DFT results

r2SCANh run on NiTc2O8 in P-3, element: Li finished: average binding energy of interstitial Li = 2.65 eV, V_avg for Li intercalation = 2.65 V, volume expansion upon Li insertion = -11.2 %, lithium uptake in atoms per formula unit = 1, calculated energy gap E_g of the lithium-filled host = 0.00 eV
r2SCAN run on NiAcGe in I4_1md, (112) surface finished: CH4 adsorption energy ΔE_ads in the molecular state from r2SCAN = -0.16 eV